r2SCAN+rVV10 predicts that C₁₂H₁₈N₄NiO₃ [P-1, triclinic] has a C 2p orbital occupancy per atom of 2.7, an occupied C 2p band center relative to the valence band maximum of -5.78 eV, an O 2p orbital occupancy per atom of 4.8 and an occupied O 2p band center relative to the valence band maximum of -3.76 eV. r2SCAN+U predicts that Sr2HfVO6 [C2/m] has an electron effective mass along [100] of 0.79 m₀ and an electron effective mass along the b axis of 0.80 m₀. r2SCAN predicts that intermetallic Mg₂PdCuGa₄ [Amm2, orthorhombic] has an Im ε_inter at ħω = 0.5 eV of 96, an Im ε_inter at ħω = 0.75 eV of 57, an Im ε_inter at ħω = 1 eV of 41, an Im ε_inter at ħω = 1.25 eV of 34, an Im ε_inter at ħω = 1.5 eV of 29 and an Im ε_inter at ħω = 2 eV of 22. r2SCAN gives sodium lithium thallium antimonide (NaLiTlSb) [F-43m, cubic] an occupied Sb 5p band center relative to the valence band maximum of -1.40 eV. r2SCAN gives Mg3IrPd2In3 [P-62m] a theoretical band-gap energy of 0.00 eV. r2SCAN+rVV10 gives C₂₆H₂₆Br₂CuN₆O₂S₂ [P-1, triclinic] an absolute difference between majority- and minority-spin VBM energies of 0.01 eV and an opposite-spin CBM relative to the overall CBM of 1.44 eV. r2SCAN+rVV10 predicts that rubidium cerium scandium telluride (Rb₄Ce₃ScTe₈) [R-3m, rhombohedral] has a Ce-site μ_spin magnitude (incl. SOC) of 1.03 Bohr magnetons. GW (G0W0 from HSE06) predicts that lead tin telluride (PbSn₃Te₄) [Cmmm, orthorhombic] has a theoretical minimum direct band gap of 0.31 eV, a renormalisation factor Z at the valence-band maximum of 0.77 and a quasiparticle weight at the conduction band minimum of 0.77. r2SCAN gives iron manganese antimonide (Fe₂MnSb) [Fm-3m, cubic] a Fe-site μ_spin magnitude (incl. SOC) of 2.17 Bohr magnetons and a Mn-site μ_spin magnitude (incl. SOC) of 3.43 Bohr magnetons. r2SCAN gives CsHSO4 [P21/c] a theoretical band-gap energy of 6.35 eV. r2SCAN+U+rVV10 gives C₂H₉N₂O₅PTi [P2₁/c, monoclinic] a b-axis hole mass mh,b of 2.9 m₀, a valence-band hole effective mass at an angle of 5° to the reciprocal axis c* of 4.2 m₀ and a hole band mass in a direction inclined at 5° to [100] of 19 m₀. r2SCAN+rVV10 gives intermetallic La₆NiBi₂ [P-62m, hexagonal] a volume dependence of the magnetic moment, ∂ln m/∂ln V of 2.57 and a bulk modulus of 45.1 GPa. r2SCAN+rVV10 predicts that SeF [P1] has a Se 4p orbital occupancy per atom of 3.3, an occupied Se 4p band center relative to the valence band maximum of -2.93 eV, a F 2p orbital occupancy per atom of 5.3 and an occupied F 2p band center relative to the valence band maximum of -5.30 eV. r2SCAN predicts that La14ScSn [P4/mmm] has an average Bader volume of La of 35.0 Å^3, an average Bader volume of Sc of 27.1 Å^3 and an average Bader volume of Sn of 42.5 Å^3. r2SCAN predicts that intermetallic TbGa₂ [P6/mmm, hexagonal] has a L* value of 73, a redness (a*) of -1, a b* (CIELAB color) of 1 and a chroma (C*ab) of 1. r2SCAN predicts that lead platinum plutonium oxide (PbPtPuO₆) [P-31c, trigonal] has an average Bader volume of Pb of 22.0 Å^3, an average Bader volume of Pt of 12.6 Å^3, an average Bader volume of Pu of 14.0 Å^3 and an average Bader volume of O of 14.3 Å^3.